Computed values

Crystal, Space group, Case, Method, Remark, Calculated electronic band gap [eV], observed
AgAuBi2, "Immm, No. 71", -, PBE, -, 0.00, -
WGeO4, "Pnna, No. 52", -, HSE06@PBE, -, 2.35, -
ordered Hf0.5Zr0.5GeO4, "C222, No. 21", in the HfZrTi2O8 lattice, PBE, -, 2.60, -
Ga2B2N3As, "Pmm2, No. 25", at 2 GPa, HSE06@PBE, -, 1.95, -
Zr5Ge3, P63/mcm, +3% uniaxial strain along [0001], PBEsol, -, 0.00, "unstrained Zr5Ge3 (P63/mcm): band gap = 0 eV (metallic, no gap)"
InGaAs2, Cm, Cm order with 44% unlike pairs, LDA, -, 0.00, "Ga0.5In0.5As (alloy, F-43m): band gap = 0.75 eV"
SnO2 (tin dioxide), "Pccn, No. 56", -, HSE06@PBE, -, 2.23, "SnO2 (phase not stated): band gap = 3.5 eV (approximate value, undoped n-type)"
Al5GaN6, "P3m1, No. 156", -, revPBE, -, 3.53, -
Ba2TiNbS6, "P-3m1, No. 164", uniaxially strained by -1.6% along [1-100], PBEsol, -, 0.00, -
WNbS2Se2, P-6m2, -, LDA, -, 0.00, -
ordered Sn1.5Si0.5C, "P3m1, No. 156", ε_biax = -1.2% in the (0001) plane, LDA, -, 0.00, -
LiScS2, "R-3m, No. 166", -, PBE, -, 1.56, -
t-selenium, -, -, r2SCAN+D3(BJ), -, 1.11, band gap = 1.8 eV (0 K)
TaNbVN3, "P3m1, No. 156", "+2% strain along the [1-100] axis, no transverse cell relaxation", MS2, -, 0.00, -
MgTe (magnesium telluride), "P63/mmc, No. 194", at 2 GPa, revPBE, -, 0.78, MgTe (phase not stated) at ambient pressure: band gap = 3.49 eV
MgFe2O4, Fd-3m, -, PBE+U, not the ground state, 1.34, -
BSb (boron antimonide), -, sheet, r2SCAN+D3(BJ), -, 0.45, -
Ba2InNbO6, P4/mmm, "+3% biaxial strain in the (001) plane, other dimensions held", r2SCAN, -, 0.61, -
HfZrSiO6, "P3m1, No. 156", -, SCAN, -, 2.86, -
Nd2S3 (neodymium(III) sulfide), "P-3m1, No. 164", -, PBEsol, doubtful, 0.00, Nd2S3 (phase not stated): band gap = 2.65 eV
ordered Zr0.5Ti0.5SnTe4, "P2/m, No. 10", -, optB88-vdW, -, 0.00, -
Hf3Se5Te, -, "sheet, uniaxial ε = -0.8% along the shortest lattice translation", PBE, -, 0.38, -
GeSb2S4, "R3m, No. 160", -, r2SCAN, -, 0.25, -
K2TiCl6 (potassium hexachlorotitanate), "Fm-3m, No. 225", in the Rb2TiCl6 lattice, HSE06, -, 3.52, -
zinc-blende ZnS, -, uniaxially strained by +1.6% along [001], PBE, -, 1.97, "unstrained ZnS (zincblende, F-43m): band gap = 3.7 eV (300 K)"
ordered Ba0.5Sr0.5O, "R-3m, No. 166", -, HSE06, -, 0.00, -
RhCoAl2, "P4/mmm, No. 123", -, LDA, -, 0.00, -
BaPbTi2O6, "P4/mmm, No. 123", -, r2SCAN, -, 2.24, -
Pd2Au3Ag, "C2/m, No. 12", "biaxially strained by +1% in the (001) plane, cell otherwise fixed", vdW-DF2, -, 0.00, -
Zn3In2Si3N8, "Pm, No. 6", uniaxially strained by -0.5% along [100], LDA, -, 0.78, -
Li2Ag3In3, "Cm, No. 8", ε_biax = +1.5% in the (001) plane, PBE+D3(BJ), -, 0.00, -
Cd2SeTe, R3m, -, r2SCAN0+SOC, -, 1.58, -